First-principles data

DFT-PBEsol predicts that Hf4RhCd (P4/mmm, tetragonal) has an electron-phonon resistivity at 300 K of 34.5 uOhm cm.
DFT (r2SCAN) gives Au3In (Pmm2) an electron-phonon resistivity at 300 K of 12.8 uOhm cm.
DFT-PBEsol predicts that TaMoRu3Rh3 (P-6m2, hexagonal) has an electron-phonon resistivity at 300 K of 20.8 uOhm cm.
DFT (r2SCAN) gives PdAl2 (P-62m, hexagonal) an electron-phonon resistivity at 300 K of 22.2 uOhm cm.
DFT (r2SCAN) gives BaPdNiAl (R3m, rhombohedral) an electron-phonon resistivity at 300 K of 23.8 uOhm cm.
DFT (r2SCAN) predicts that TiTa2N (P4/nmm) has an electron-phonon resistivity at 300 K of 27.9 uOhm cm.
DFT-PBEsol gives RuAl3 (Pm-3n, cubic) an electron-phonon resistivity at 300 K of 14.8 uOhm cm.
DFT (r2SCAN) predicts that In4LaY (F-43m) has an electron-phonon resistivity at 300 K of 40.2 uOhm cm.
DFT-PBEsol predicts that TaAuZn4 (P6/mmm, hexagonal) has an electron-phonon resistivity at 300 K of 24.5 uOhm cm.
DFT (r2SCAN) gives W3Si4 (I4/mmm, tetragonal) an electron-phonon resistivity at 300 K of 20.0 uOhm cm.
DFT-PBEsol predicts that ZrTaW2Si2 (Fmm2, orthorhombic) has an electron-phonon resistivity at 300 K of 48.5 uOhm cm.
DFT (r2SCAN) predicts that V3Nb3Ir2 (R32, rhombohedral) has an electron-phonon resistivity at 300 K of 23.7 uOhm cm.
DFT (r2SCAN) predicts that TiNi2B2 (I4/mmm, tetragonal) has an electron-phonon resistivity at 300 K of 14.9 uOhm cm.
DFT-PBEsol gives Ba2AgO4 (I4/mmm, tetragonal) an electron-phonon resistivity at 300 K of 25.2 uOhm cm.
DFT (r2SCAN) gives ZrVB4 (Immm) an electron-phonon resistivity at 300 K of 13.5 uOhm cm.
DFT-PBEsol predicts that BaSr2Zn (P4mm, tetragonal) has an electron-phonon resistivity at 300 K of 48.8 uOhm cm.
DFT-PBEsol gives Zr6CoSe2 (P-62m) an electron-phonon resistivity at 300 K of 39.5 uOhm cm.
DFT (r2SCAN) predicts that Pt2CuZn (P4/mmm, tetragonal) has an electron-phonon resistivity at 300 K of 4.8 uOhm cm.
DFT-PBEsol gives HfMoB2 (Amm2, orthorhombic) (at the lattice parameters of TaMoB2) an electron-phonon resistivity at 300 K of 12.5 uOhm cm.
DFT-PBEsol gives BaMg2Zn2 (I4/mmm, tetragonal) an electron-phonon resistivity at 300 K of 24.3 uOhm cm.
DFT (r2SCAN) gives Ca2ZnAl6 (C2/m, monoclinic) an electron-phonon resistivity at 300 K of 17.7 uOhm cm.
DFT-PBEsol gives TiV2 (I4/mmm, tetragonal) (remark: doubtful) an electron-phonon resistivity at 300 K of 50.9 uOhm cm.
DFT (r2SCAN) gives In3Se (R-3m, rhombohedral) an electron-phonon resistivity at 300 K of 29.4 uOhm cm.
DFT-PBEsol predicts that WNbRuNi (Pmmm) has an electron-phonon resistivity at 300 K of 12.6 uOhm cm.
DFT-PBEsol predicts that AlIr2Sn2 (P-3m1, trigonal) has an electron-phonon resistivity at 300 K of 13.7 uOhm cm.
DFT-PBEsol gives Y2GaSi2 (P4/mbm, tetragonal) an electron-phonon resistivity at 300 K of 28.2 uOhm cm.
DFT-PBEsol predicts that W2Ru3Ir3 (Amm2, orthorhombic) has an electron-phonon resistivity at 300 K of 12.1 uOhm cm.
DFT-PBEsol predicts that Ni2P (dinickel phosphide) (P-62m, hexagonal) has an electron-phonon resistivity at 300 K of 37.1 uOhm cm. As measured, it has a resistivity of 32 μΩ cm (293 K).
DFT (r2SCAN) predicts that SrHfP2 (R-3m, rhombohedral) (remark: doubtful) has an electron-phonon resistivity at 300 K of 66.8 uOhm cm.
DFT-PBEsol predicts that MgSrPdAg (R3m, rhombohedral) has an electron-phonon resistivity at 300 K of 7.9 uOhm cm.
DFT (r2SCAN) predicts that Nb3TiCN2 (Imm2) has an electron-phonon resistivity at 300 K of 66.3 uOhm cm.
DFT-PBEsol predicts that Ti6O (Cmmm, orthorhombic) has an electron-phonon resistivity at 300 K of 40.6 uOhm cm.